Simulation summary

formula & symmetry & case & method & result \\
\hline
Fe2Co4PbSi & R-3m & -1% biaxial strain in the (0001) plane & DFT (PBEsol) & density of states within about 0.2 eV of the Fermi energy 0.623 states/eV per atom; spin polarization near the Fermi level -21.94 %; largest local spin magnetic moment μ_spin 2.703 μB \\
NbTiCN & R3m & - & AM05 & density of states within about 0.2 eV of the Fermi energy 0.338 states/eV per atom; average Fermi velocity 6.335 10⁵ m/s \\